hybrid DFT (HSE06) predicts that Bi2Mo3O12 in C2/c has an electronic part of the relative permittivity (εel) of 4.69, an optical index n of 2.17, a refractive index anisotropy (Δn) of 0.118, a reflectivity below the band gap of 0.136 and an αel of 32.3 Å³ per formula unit. DFT (r2SCAN) gives SrB₄S₇ in Pmn2₁ an electronic part of the relative permittivity (εel) of 5.92, a lattice contribution to the static dielectric constant of 4.83, an optical index n of 2.43, a refractive index anisotropy (Δn) of 0.036, a reflectivity below the band gap of 0.174 and an αel of 28.8 Å³ per formula unit. PBEsol+U predicts that Bi2Fe4O9 in Pbam has an electronic part of the relative permittivity (εel) of 6.42, a lattice contribution to the static dielectric constant of 13.0, an optical index n of 2.53, a refractive index anisotropy (Δn) of 0.115, a reflectivity below the band gap of 0.188 and an αel of 31.3 Å³ per formula unit. hybrid DFT (HSE06) predicts that RbZn₄As₃ in P4/mmm has an electronic part of the relative permittivity (εel) of 9.26, an optical index n of 3.04, a refractive index anisotropy (Δn) of 0.586, a reflectivity below the band gap of 0.255 and an αel of 31.4 Å³ per formula unit. hybrid DFT (HSE06) predicts that vanadium pentafluoride in Pnma has an electronic part of the relative permittivity (εel) of 2.45, an optical index n of 1.57, a refractive index anisotropy (Δn) of 0.054, a reflectivity below the band gap of 0.049 and an αel of 6.06 Å³ per formula unit. hybrid DFT (HSE06) gives Y6ZrO12 in R-3 an electronic part of the relative permittivity (εel) of 5.20, an optical index n of 2.28, a refractive index anisotropy (Δn) of 0.064, a reflectivity below the band gap of 0.152 and an αel of 36.5 Å³ per formula unit. r2SCAN+U and HSE06 predicts that Y₂Cr₂O₇ in I4₁/a has an electronic part of the relative permittivity (εel) of 5.89, a lattice contribution to the static dielectric constant of 37.4, an optical index n of 2.43, a refractive index anisotropy (Δn) of 0.005, a reflectivity below the band gap of 0.173 and an αel of 18.2 Å³ per formula unit. hybrid DFT (HSE06) gives BaLa4Cu5O12 in P4/m an electronic part of the relative permittivity (εel) of 5.13, an optical index n of 2.27, a refractive index anisotropy (Δn) of 0.084, a reflectivity below the band gap of 0.150 and an αel of 39.9 Å³ per formula unit. r2SCAN+rVV10 and HSE06 gives MnPt₃O₈ in R3̄m an electronic part of the relative permittivity (εel) of 6.65, a lattice contribution to the static dielectric constant of 3.83, an optical index n of 2.58, a refractive index anisotropy (Δn) of 1.144, a reflectivity below the band gap of 0.195 and an αel of 21.5 Å³ per formula unit. r2SCAN and r2SCAN+rVV10 predicts that Ba₆SeS₅ in C2/m has an electronic part of the relative permittivity (εel) of 4.48, a lattice contribution to the static dielectric constant of 8.12, an optical index n of 2.12, a refractive index anisotropy (Δn) of 0.000, a reflectivity below the band gap of 0.128 and an αel of 51.1 Å³ per formula unit. hybrid DFT (HSE06) gives Ta₂Co₂AlSb in I4̄2d an electronic part of the relative permittivity (εel) of 18.3, an optical index n of 4.28, a refractive index anisotropy (Δn) of 0.010, a reflectivity below the band gap of 0.386 and an αel of 20.0 Å³ per formula unit. hybrid DFT (HSE06) gives Na₃HoCl₆ in P2₁/c an electronic part of the relative permittivity (εel) of 2.65, an optical index n of 1.63, a refractive index anisotropy (Δn) of 0.008, a reflectivity below the band gap of 0.057 and an αel of 20.4 Å³ per formula unit.